Formula & Symmetry & System & Functional & Near-Fermi-level density of states (DOS, window half-width ≈ 0.2 eV) [states/eV per atom] \\
\hline
Al$_{2}$Ru$_{3}$Ti (010) & Cmmm & 6.3 Å thick film & DFT (PBEsol) & 0.894 \\